Computed values

* Sb$_4$Se$_3$Te$_3$ (010) (space group C2/m, monoclinic), t$_{film}$ = 8.3 Å: rSCAN ionization energy 5.10 eV
* Li2NbBiO6 (space group R-3), (11-20) surface, 5.3 Å film: PBE0@PBE ionization energy 8.38 eV
* AgBrCl$_3$Li$_3$ (100) (space group I4mm, tetragonal), t$_{film}$ = 5.2 Å: HSE06@PBE ionization energy 7.51 eV
* Bi$_2$Sb$_2$Se$_3$Te$_3$ (space group C2/m, monoclinic), 2D form, 1L nanosheet: r2SCAN+D4 ionization energy 5.44 eV
* Al$_2$InN$_4$Sc (11$\bar{2}$0) (space group P3m1, trigonal), t$_{film}$ = 6.6 Å: B3LYP ionization energy 5.60 eV
* MgO$_3$Si, film, in (001) orientation,, roughly 7 Å in thickness, outermost O sites occupied by S: WC ionization energy 6.01 eV
* AsCd, film, in (010) orientation,, roughly 8 Å in thickness, outermost As sites occupied by Bi: PBEsol ionization energy 4.13 eV
* Ge$_2$O$_6$Ti (001) (space group C2, monoclinic), t$_{film}$ = 17.3 Å: HSEsol ionization energy 9.64 eV
* In$_2$SSe (space group R3m, rhombohedral), 2D form, 2-layer stack: r2SCAN+D3(BJ) (remark: doubtful) ionization energy 5.99 eV
* BrCdI (space group P3m1, trigonal), 2D form, 2-layer stack: HSE06@PBE (remark: doubtful) ionization energy 7.07 eV
* Sn2GeSe6, neutral Sn-on-Se antisite (next to 1 Ge and 2 Sn) in a sheet, 27-atom cell: PBE (remark: doubtful) ionization energy 4.91 eV
* SSeW (space group P3m1, trigonal), 2D form, 1L nanosheet: vdW-DF-cx (remark: doubtful) ionization energy 5.89 eV
* MoSSe (space group P$\bar{3}$m1, trigonal), 2D form, 4-layer stack: HSE06@PBE ionization energy 4.74 eV
* zinc-blende AlAs (110), t$_{film}$ = 8.1 Å: PBEsol+D3 ionization energy 5.32 eV; vs measured: AlAs (F-43m): ionisation energy 6 eV
* NbO$_4$Y (001) (space group P2/c, monoclinic), t$_{film}$ = 5.3 Å: HSE06@PBE ionization energy 8.49 eV
* Ge2Si3 (space group C2/m), (001) surface, 5.3 Å film, hydrogen-capped: LDA ionization energy 5.16 eV
* AgNaO (110) (space group F$\bar{4}$3m, cubic), t$_{film}$ = 4.0 Å: r2SCAN ionization energy 4.92 eV
* Li$_2$O$_3$Ti (010) (space group Immm, orthorhombic), t$_{film}$ = 5.9 Å: PBEsol+U ionization energy 4.86 eV
* B2O3 (space group R-3c), sheet, 2 layers: SCAN ionization energy 7.53 eV
* ThCr2Si2-type BaCu$_2$S$_2$ (100), t$_{film}$ = 5.8 Å: PBEsol ionization energy 3.59 eV
* Se$_2$SnZn (space group R3m, rhombohedral), 2D form, 1L nanosheet: PBE+D3 (remark: doubtful) ionization energy 6.24 eV
* As$_2$S$_3$, 2D form: PBE ionization energy 5.59 eV
* Al2SeS, neutral Se vacancy in a sheet, 36-atom cell: HSE03 (remark: doubtful) ionization energy 6.04 eV
* CdHgTe$_2$ (11$\bar{2}$0) (space group P3m1, trigonal), t$_{film}$ = 9.2 Å: PBEsol ionization energy 5.21 eV